DFT results

amorphous In-Ga oxide (In:Ga = 1:5), O atom (bonded to 1 In and 2 Ga; 3.91 Å from the defect) at interstitial H (charge +1; as a hydroxyl; nearest metals Ga at 2.3 Å, Ga at 2.6 Å, Ga at 2.8 Å, Ga at 2.8 Å and Ga at 2.8 Å); r2SCAN (remark: such values missed their lab check; a learned potential made the glass); ¹⁷O C_Q: 6.85 MHz; asymmetry parameter η of the electric field gradient tensor: 0.54
non-crystalline In–Ga–Zn oxide with [In]:[Ga]:[Zn] = 1:4:1, O atom (bonded to 2 In and 1 Ga; 3.94 Å from the defect) at interstitial H (charge +1; as a hydroxyl; nearest metals Ga at 2.2 Å, Zn at 2.4 Å, Ga at 2.7 Å, In at 2.8 Å and In at 2.9 Å); r2SCAN (remark: such values missed their lab check; a learned potential made the glass); ¹⁷O C_Q: 5.94 MHz; asymmetry parameter η of the electric field gradient tensor: 0.13